According to LDA, AuRh₂Y₃ (P4/mmm, no. 123) (remark: doubtful: it includes the strain energy of another functional's geometry) has an energy of formation of -0.84 eV/atom.